Simulation summary

| crystal | space group | case | method | V/N [Å³/atom] |
|---|---|---|---|---|
| Al2Se2Te | R3m | - | optB88-vdW | 24.3 |
| yttrium indium nitride Y₃InN₄ | R3̄m | uniaxial strain ∥ [0001]: -1.6% | r²SCAN | 14.0 |